Computed values

Within DFT (LDA), orthorhombic Ag4AuIn(100) surface (space group Cmmm) (film 8.2 angstroms in thickness) (remark: doubtful: it includes the strain energy of another functional's geometry) is found to have a γ_surf of 1.4 J/m^2. Within DFT-PBEsol, cotunnite HfO2(010) surface (space group Pnma) (film 8.2 angstroms in thickness) is found to have an ionization energy of 7.1 eV. Within DFT-HSE06, M-type GdO4Ta(110) surface (film 14.4 angstroms in thickness) is found to have a largest on-site spin moment of 6.843 Bohr magnetons. The (11-20) surface of Ga2Al3PAs4 (space group R3m) (4.0 Å film) was studied in DFT-r2SCAN, where its calculated Eg^dir equals 2.411 eV. LaCo4B4 (space group P42/n) was studied in HISS, where its calculated bandgap equals 0.0 eV. Within mBEEF, a neutral vacancy on the Ru sublattice (V_Ru) (site 1 of 4) in monoclinic Al5Nb2Ru7 (space group P2/m) (28 atoms per supercell) (remark: doubtful: the average over energy may be far from the value at the Fermi level itself, and can even change the other way) is found to have a N(E) within ~0.4 eV of EF of 0.391 states/eV per atom. Cl substituting for I in Cu2HgBr3I (space group P1) (1 in 5) was studied in GW (G₀W₀@r2SCAN), where its calculated max. energy gap near EF equals 0.924 eV and its calculated energy gap between occupied and unoccupied states equals 0.924 eV. The (100) surface of MgZn2Se3 (space group I-4m2) (8.1 Å film) was studied in HSE03, where its ionization energy equals 6.4 eV. Within DFT-r2SCAN, the (11-20) surface of SrInAlGe2 (space group P3m1) (6.5 Å film) (remark: doubtful: the gap is so narrow that the bands may be crossed or inverted) is found to have a calculated bandgap of 0.0 eV. A 2D form of monoclinic MoReS4 (space group Cm) (2-layer) was studied in HSE06+D3(BJ), where its calculated bandgap equals 0.9 eV. A Zn atom occupying a Ga lattice site (Zn_Ga) (site 1 of 5) in orthorhombic Ba2CuGa7 (space group C222) (1 out of 21) was studied in DFT-PBEsol, where its substitution energy E_sub equals 0.3 eV. Within DFT-HSE06, cubic In2OTi6(111) surface (space group Fm-3m) (film 9.5 angstroms in thickness) is found to have a calculated bandgap of 0.0 eV. tetragonal Ir2VZn(110) surface (space group P4/mmm) (film 3.9 angstroms in thickness) was studied in HSEsol (remark: doubtful: it includes the strain energy of another functional's geometry), where its γ_surf equals 2.8 J/m^2. A neutral interstitial O atom (O_i) in triclinic Al5InP2Sb4 (space group P1) (36-atom supercell, elemental reference states) was studied in r2SCAN+D3(BJ)-ATM (remark: doubtful: it includes the strain energy of another functional's geometry), where its E_form equals -2.9 eV. monoclinic Mg4S3Se2Zn (space group Cm) was studied in PET-OMAD-S (machine-learned potential), where its shear modulus (VRH average) equals 17.80 GPa, its Hill-averaged Young's modulus equals 48.15 GPa, its largest normal-mode wavenumber at the simulation cell's Brillouin-zone center equals 361.2 cm⁻¹, its νH equals 0.353, its polycrystalline P-wave velocity equals 5.115 km s⁻¹ and its transverse wave speed cT in a polycrystalline solid equals 2.440 km s⁻¹. tetragonal AgS8V4 (space group I-4m2) was studied in DFT-r2SCAN, where its calculated bandgap equals 0.0 eV.